Calculated properties

1. Ga₄In₂Te₅Se (space group Cm), free-standing 2D crystal, layer number N = 1: r²SCAN+D3(BJ) electron effective mass m* 0.26 m_e
2. Ga₄In₂Te₃S₃ (space group Cm), free-standing 2D crystal, layer number N = 1: r²SCAN+D3(BJ)-ATM electron effective mass m* 0.29 m_e
3. Ta₃Sr₄LiO₁₂ (space group Im3̄m): DFT (r2SCAN) electron effective mass m* 0.73 m_e
4. In3GaS6 (space group P1): DFT (PBEsol) electron effective mass m* 0.20 m_e
5. Sn₃S₄Se₂ (space group R3), free-standing 2D crystal, 3 layers thick: LAK electron effective mass m* 0.37 m_e
6. ordered Hf₀.₅Ti₀.₅Pd₂O₆ (space group C2/m): DFT (r2SCAN) electron effective mass m* 0.71 m_e
7. NiCsC₂N₂Br (space group I4/mmm): optPBE-vdW (remark: doubtful) electron effective mass m* 0.79 m_e
8. ordered Sn₀.₇₅Ge₀.₂₅SSe (space group Pm): rVV10 (remark: doubtful: the gap is so narrow that the bands may be inverted) electron effective mass m* 0.33 m_e
9. ordered Al₄P₂.₅As₀.₅Bi (space group Pm): DFT (r2SCAN) electron effective mass m* 0.25 m_e
10. ordered Mg₀.₇₅Hg₀.₂₅Te₀.₇₅Se₀.₂₅ (space group R3m): DFT (r2SCAN) electron effective mass m* 0.16 m_e
11. Al₄Se₃SCl₄ (space group P3m1): r²SCAN+D3(BJ) electron effective mass m* 0.36 m_e
12. ordered YTa₀.₅Nb₀.₅O₄ (space group P2): DFT (PBEsol) electron effective mass m* 2.59 m_e
13. Ga₅InTe₄S₂ (space group Cm), free-standing 2D crystal, 3 layers thick: HSE06+D3(BJ) electron effective mass m* 0.31 m_e
14. BiTe₂ (space group C2/m), free-standing 2D crystal, layer number N = 1: HISS electron effective mass m* 0.19 m_e
15. Zr3S2Se4 (space group R3): DFT (LDA) electron effective mass m* 0.52 m_e
16. InSbS (space group Cm): DFT (LDA) electron effective mass m* 0.17 m_e
17. TlCaI₃ (space group P2₁/m), free-standing 2D crystal, 2 layers thick: hybrid DFT (HSE06) electron effective mass m* 1.10 m_e
18. ordered Ti₂Pt₂Al₀.₅In₀.₅Sb (space group I4̄): revTPSS (remark: doubtful) electron effective mass m* 0.70 m_e
19. orthorhombic perovskite ZrSrO₃ (space group Pnma): DFT (PBEsol) electron effective mass m* 0.68 m_e
20. ScGeSbTe₄ (space group Cm): rev-vdW-DF2 (remark: doubtful) electron effective mass m* 0.24 m_e
21. ordered Al₀.₅Ga₀.₅Te₀.₂₅Se₀.₂₅S₀.₅ (space group Cm): r²SCAN+D3(BJ) (remark: doubtful) electron effective mass m* 0.41 m_e
22. ordered Ba₀.₇₅Sr₀.₂₅O₂ (space group Immm): DFT (r2SCAN) electron effective mass m* 0.60 m_e
23. Zn₂CdRb₂S₄ (space group C2/m): DFT (LDA) electron effective mass m* 0.22 m_e
24. 2H-WS2 (space group P63/mmc): r²SCAN+D3(BJ) (remark: doubtful) electron effective mass m* 0.53 m_e